orthorhombic Hg<sub>3</sub>SeTe<sub>2</sub> (C222); PBE; near-Fermi-level density of states (DOS, window half-width ≈ 0.2 eV): 0.037 states/eV per atom
trigonal Zn<sub>5</sub>HgTe<sub>6</sub> (P3m1); HSE06; theoretical minimum vertical band gap: 1.542 eV
tetragonal Li<sub>2</sub>SrSnS<sub>4</sub> (I-42m), under uniaxial strain of -1.2% in the [100] direction; PBE; hole effective mass m<sub>h</sub>* harmonically averaged over directions: 0.928 m_0; strain energy: 0.633 meV per atom; applied uniaxial stress (σ > 0 for tension): -0.723 GPa
tetragonal Hf<sub>2</sub>AuCuSi<sub>4</sub> (P-4m2); PBEsol; theoretical E<sub>g</sub>: 0.00 eV
tetragonal Sn<sub>3</sub>ZnO<sub>4</sub> (P4mm); MACE-MPA-0 (machine-learned potential) (remark: doubtful: it includes the strain energy of another functional's geometry); heat of formation: -1.34 eV atom⁻¹
orthorhombic In<sub>2</sub>Ga<sub>4</sub>AlSb<sub>7</sub> (Imm2); PET-OMat-S+D3(BJ) (machine-learned potential); min. optical phonon freq. at Γ (imag. as negative): 30.43 cm^-1
Zr2S3Se (P3m1); PBE+D3(BJ); average electron effective mass: 0.55 m_0
cubic MnZn<sub>3</sub> (Pm-3m); PBE (remark: not the ground state); near-Fermi-level density of states (DOS, window half-width ≈ 0.2 eV): 0.582 states/eV per atom; average v<sub>F</sub>: 5.071 10⁵ m/s; spin polarization near the Fermi level: -32.91 %; Hill-averaged shear modulus G<sub>H</sub>: 45.83 GPa; Young's modulus (Voigt–Reuss–Hill average): 117.5 GPa; C<sub>11</sub>: 123.3 GPa
rhombohedral Al<sub>7</sub>PAs<sub>6</sub> (R3); r2SCAN; average electron effective mass: 0.32 m_0
tetragonal perovskite PbTiO<sub>3</sub>, under uniaxial strain of +1.6% in the [110] direction; PBEsol; min. optical phonon freq. at Γ (imag. as negative): 73.38 cm^-1
K2SeCl3I3 (R3m), at 2 GPa; PBEsol; V/N: 30.2 Å^3/atom
monoclinic InGa<sub>3</sub>Al<sub>3</sub>N<sub>7</sub> (Cm); PET-OMAD-S (machine-learned potential); heat of formation: -0.87 eV atom⁻¹
trigonal ordered Hg<sub>0.25</sub>Zn<sub>0.75</sub>Se (P3m1); PBE0@PBE; theoretical E<sub>g</sub>: 1.82 eV
NbWS<sub>2</sub>Se<sub>2</sub>, isolated sheet, under an in-plane biaxial strain of +3%; revPBE; near-Fermi-level density of states (DOS, window half-width ≈ 0.2 eV): 0.482 states/eV per atom; strain energy: 23.66 meV per atom; mean normal membrane stress (tension positive): 3.687 N/m
monoclinic ordered AlP<sub>0.375</sub>As<sub>0.625</sub> (P2); r2SCAN; hole effective mass m<sub>h</sub>* harmonically averaged over directions: 0.306 m_0
tetragonal NbW<sub>2</sub>Ge<sub>3</sub>Si<sub>3</sub> (I4mm), (100) plane strained biaxially by +2%; PBEsol; V/N: 14.8 Å^3/atom